As1 Ga2 P1 (P3m1), at a pressure of 1.5 GPa
functional: GGA-PBEsol
lowest optical-branch frequency at the BZ center (negative for an imaginary mode): 60.02 cm⁻¹